Simulation summary

| Formula | Space group | Case | Theory | Magnetic moment per atom [μB per atom] |
|---|---|---|---|---|
| Ba2RuTaO6 | P4/mmm | - | MS2 | 0.1 |
| FeRhNi2 | Pmm2 | - | optB86b-vdW | 1.2 |
| MnFe2CoB2 | Cmm2 | - | r2SCAN | 1.4 |
| FeCo2Sn3 | Cmmm | +1% uniaxial strain along [100] | PBE | 0.3 |
| Ba2NdSbO6 | R-3 | -3.6% strain applied along the [0001] axis | PBEsol | 0.3 |
| BaSrMgReO6 | F-43m | -0.75% strain applied along the [001] axis | PBE | 0.1 |
| MnFeCo3Ni3 | P4mm | lattice fixed to that of MnFePd3Ni3 | rSCAN | 1.8 |
| VFeN2 | P-4m2 | - | r2SCAN | 0.8 |